Simulation summary

According to HISS, V5W3Pd4 (I4mm) (I4mm order with 67% unlike pairs) (remark: doubtful: it includes the strain energy of another functional's geometry) has a configurational energy relative to the ordered I4mm structure containing 50% unlike pairs of -45.33 meV/atom.